Computed values

Formula & Space group & Functional & Result & experimental value \\
\hline
Al5Co2 & P63/mmc, hexagonal & LDA & m_spin(Co) 0.00 μB & - \\
fcc Al & - & GGA-PBE & bulk elastic modulus 78 GPa & bulk modulus 75 GPa (pure, soft) \\